Mo₆C₅ (No. 12), (110) surface, thickness t = 13.2 Å by r2SCAN meta-GGA → work function 3.91 eV
CoCuAl₂ (No. 123), (110) surface, thickness t = 8.0 Å by PW91 → work function 4.66 eV
Fe (Fm-3m), (001) surface, 6.8 Å film by DFT (PBEsol) → work function 4.92 eV; vs measured: Fe (Im-3m): work function = 4.4 eV ((001) face, approximate value)
TiVO₄ (No. 65), (100) surface, thickness t = 9.8 Å by DFT (PBE) → work function 5.97 eV